formula  symmetry  theory  remark  bulk modulus [GPa]
Cu1 Ir2 Zn1  #99  vdW-DF2  -  141
ZnHgSeTe  P3m1  PET-OMAD-S (machine-learned potential)  -  48
ordered Ga₀.₅Al₀.₅As₀.₅P₀.₂₅Sb₀.₂₅  #3  PET-OMAD-S (machine-learned potential)  -  64
Co1 V5  #65  PBEsol  -  215
Zr4PtZn  Cmmm  HSE06  -  127
Mo1 V1  #129  PBEsol  -  239
ordered In₀.₂Ga₀.₈P  #119  SevenNet-l3i5 (machine-learned potential)  -  67
ordered GaP₀.₄As₀.₂Sb₀.₄  #119  PBEsol  -  66
Al1 Fe1 Mn2  #123  r2SCAN  doubtful: it relaxed to a cell whose proportions differ from the given one's by over 8%  130
Al6 Ta1 W1  #12  PET-OMAD-S (machine-learned potential)  -  137
ordered Ba₀.₅Ca₀.₅ZnAl  #164  HSE06  -  42
SrGaSi  Pmmm  HSE06  -  57
K1 Nb2 O6 Sr1  #123  PBEsol  -  191
Ba1 Br6 Ni1  #166  HSE06  -  10
In5AlAs3Sb3  P3m1  PBEsol  -  50
Sr2SnSiGe  Pm  PBEsol  -  45
Al2 Ge1 Te1  #122  optPBE-vdW  -  48
Li1 Pd6 Pt4 Zn1  #139  PBEsol  -  196
HfZr4Au  P4/mmm  PET-OMAD-S (machine-learned potential)  -  98
Sb2 Si1 Zn1  #122  PBEsol  -  57
Au2 Ca1 Ge2 Y1  #164  PBEsol  -  75
Mg2 Pt3 Si1  #166  SevenNet-l3i5 (machine-learned potential)  -  150
As2 Ga5 N2 Sb1  #160  PBEsol  -  79
Al4P2AsSb  I-4  GFN1-xTB (tight binding)  -  71
K1 Lu1 O2  #194  PBEsol  -  93
CaAg2In  Fm-3m  r2SCAN  -  61
Ag1 Ca1 I1 Se1  #166  rVV10  -  28
Nb2HfC3  Immm  PET-MAD-S 1.6 (machine-learned potential)  -  267
Al1 Au1 S4 Sn1  #82  PBEsol  -  37
Ga2S5  C2/m  SevenNet-0+D3(BJ) (machine-learned potential)  -  31
Ge1 Mo1 Nb1 Si1  #25  PBEsol  -  182
VNbAs2P2  Cm  r2SCAN  -  143